compound  symmetry  system  method  remark  result  observed
rhombohedral RhF3(10-14)/tetragonal CaO2(001)  -  -  r²SCAN+rVV10  -  work of separation (WoS) 1.77 J m-2; minimum interfacial distance 1.95 Å; interface dipole (ID) 2.98 eV  -
orthorhombic KAs(001)/cubic BP(110)  -  -  r²SCAN+rVV10  -  work of separation (WoS) 0.482 J m-2; minimum interfacial distance 3.09 Å; interface dipole (ID) -2.83 eV  -
BaSiS3  P2_1/c, #14  (11-1) surface plane  r²SCAN+rVV10  perhaps lowered by a distortion  surface energy 0.59 J m-2  -
Fm-3m Au(111) on Cmcm HfGe2(021)  -  -  r²SCAN+rVV10  -  work of separation (WoS) 1.86 J m-2; minimum interfacial distance 2.51 Å; contact potential difference 0.573 eV  -
cubic SrF2(110) on a cubic InP(100) substrate, fit 4  -  -  r²SCAN+rVV10 with HSE06 band edges  -  VBO (SrF2 relative to InP) -5.29 eV; CBO (SrF2 relative to InP) 2.40 eV  the interface of SrF2 with InP: valence band offset 6.4 eV (in size, (001) face, photoemission), conduction band offset 3.46 eV (in size, (001) face, photoemission)
cubic TmAu(110)/fcc Cu(110), fit 2  -  -  r²SCAN+rVV10  -  work of separation (WoS) 3.20 J m-2; minimum interfacial distance 2.60 Å; contact potential difference -1.06 eV  -
tetragonal MoO2(001) contact on monoclinic La2SiO5(10-1)  -  -  r²SCAN+rVV10 with HSE06 band edges  this method failed a lab check: a barrier's change between two metals on one substrate  n-type barrier height 3.19 eV; p-type barrier height 3.05 eV  -
anti-ThCr2Si2-type La2BiO2(101)/post-perovskite CaPtO3(010)  -  -  r²SCAN+rVV10  -  minimum interfacial distance 2.21 Å; interface dipole (ID) -5.73 eV  -
tetragonal Sn(110)/rhombohedral Y2C(0001)  -  -  r²SCAN+rVV10  -  work of separation (WoS) 2.31 J m-2; minimum interfacial distance 3.06 Å; contact potential difference 0.511 eV  -
D022 Pd3In  -  -  DFT-r2SCAN  -  shear modulus 48 GPa; modulus of elasticity 131 GPa  -
orthorhombic YSi(111)/palmierite-type Ba3V2O8(01-15)  -  -  r²SCAN+rVV10  this method failed a lab check: work of separation  work of separation (WoS) 1.20 J m-2  -
Pnnm In4Se3(010) on I-4 ZnAl2Te4(100), fit 2  -  -  r²SCAN+rVV10 with HSE06 band edges  -  VBO (In4Se3 relative to ZnAl2Te4) 0.940 eV; CBO (In4Se3 relative to ZnAl2Te4) -0.633 eV  -
rutile-type IrO2(110)/orthorhombic Nb5B6(010)  -  -  r²SCAN+rVV10  -  work of separation (WoS) 5.41 J m-2; minimum interfacial distance 2.13 Å; contact potential difference 2.05 eV  -
monoclinic Ba3As14(010)/cubic BaSnO3(110)  -  -  r²SCAN+rVV10  -  work of separation (WoS) 0.921 J m-2; minimum interfacial distance 1.90 Å; interface dipole (ID) 0.551 eV  -
matlockite-type BaHCl(101) on a cubic Ge(110) substrate, fit 2  -  -  r²SCAN+rVV10 with HSE06 band edges  -  VBO (BaHCl relative to Ge) -3.02 eV; CBO (BaHCl relative to Ge) 0.741 eV  -
V5Se8  C2/m, #12  -  r²SCAN+rVV10  -  formation energy -0.99 eV atom⁻¹  -
body-centered cubic Nb(110) contact on cubic LaN(100), fit 2  -  -  r²SCAN+rVV10 with HSE06 band edges  this method failed a lab check: a barrier's change between two metals on one substrate  n-type barrier height -0.628 eV; p-type barrier height 1.27 eV  -
cubic Bi4Si3O12(100) on a cubic CsHgF3(100) substrate  -  -  r²SCAN+rVV10 with HSE06 band edges  -  VBO (Bi4Si3O12 relative to CsHgF3) -0.225 eV; CBO (Bi4Si3O12 relative to CsHgF3) 2.28 eV  -
ZrC(100)–1L-α-In2Se3 (octahedral In down) interface  -  -  r²SCAN+rVV10  -  Wad (unrelaxed) 0.624 J m-2; equilibrium interlayer distance deq 2.97 Å; work function Φ of the contact 4.07 eV; E_vac(with sheet) − E_vac(without sheet) -0.301 eV  -
orthorhombic TiSi(001)/cubic NiAl(110)  -  -  r²SCAN+rVV10  -  work of separation (WoS) 2.83 J m-2; minimum interfacial distance 2.25 Å; contact potential difference -0.999 eV  -
D022 NbAl3  I4/mmm, #139  -  DFT-r2SCAN  -  mass density 4.58 g/cm^3; formation energy ΔEcp relative to the most competing phases -79 meV atom⁻¹; cohesive energy per atom 4.78 eV atom⁻¹; density of states at the Fermi energy 0.13 per eV per atom  NbAl3 (tetragonal, I4/mmm): density 4.46 g/cm³ (theoretical density)
Fe3Ni12Zn  P4/mmm, #123  (113) surface plane  DFT-r2SCAN  -  surface energy 2.33 J m-2  -
Hg0.0625Mg0.9375S0.6875Se0.25Te0.0625/InP heterostructure, coherently strained to (110)-oriented InP  -  -  HSE06+SOC  this method failed a lab check: barrier for electrons  CBO (InP relative to Hg0.0625Mg0.9375S0.6875Se0.25Te0.0625) -0.420 eV  -
hexagonal Ru(10-11) contact on hexagonal AlN(11-20)  -  -  r²SCAN+rVV10 with HSE06 band edges  this method failed a lab check: a barrier's change between two metals on one substrate  n-type barrier height 2.96 eV; p-type barrier height 2.68 eV  -
KTaxSb1−xO3 (x = 0.5)/SrSnO3 heterostructure, coherently strained to (001)-oriented CaZr0.75Ti0.25O3  -  -  a dielectric-dependent hybrid+SOC  this method failed a lab check: barrier for electrons  CBO (SrSnO3 relative to KTa0.5Sb0.5O3) -0.704 eV  -
hexagonal Zr(10-11)/monoclinic MnPS3(001)  -  -  r²SCAN+rVV10  this method failed a lab check: work of separation  work of separation (WoS) 2.90 J m-2  -
orthorhombic perovskite KNbO3(010)/tetragonal CuGaSe2(110)  -  -  r²SCAN+rVV10  -  work of separation (WoS) 0.830 J m-2; minimum interfacial distance 1.90 Å; interface dipole (ID) -1.03 eV  -
PtTe–1L-phosphorene interface  -  -  r²SCAN+rVV10  -  Wad (unrelaxed) 0.334 J m-2; equilibrium interlayer distance deq 3.44 Å; work function Φ of the contact 4.76 eV; E_vac(with sheet) − E_vac(without sheet) 0.0731 eV  -
cubic PbS(111)/orthorhombic K2Se3(110)  -  -  r²SCAN+rVV10  -  work of separation (WoS) 0.431 J m-2; minimum interfacial distance 3.09 Å; interface dipole (ID) 0.123 eV  -
cubic SrTl(100)/monoclinic Sc2Si2O7(110)  -  -  r²SCAN+rVV10  this method failed a lab check: work of separation  work of separation (WoS) 0.746 J m-2  -
tetragonal Ba2ZnN2(001) on a defect chalcopyrite ZnAl2Te4(100) substrate  -  -  r²SCAN+rVV10 with HSE06 band edges  -  VBO (Ba2ZnN2 relative to ZnAl2Te4) 1.25 eV; CBO (Ba2ZnN2 relative to ZnAl2Te4) 0.241 eV  -
trigonal Ta2C(0001)/cuprite Cu2O(111)  -  -  r²SCAN+rVV10  this method failed a lab check: work of separation  work of separation (WoS) 3.95 J m-2  -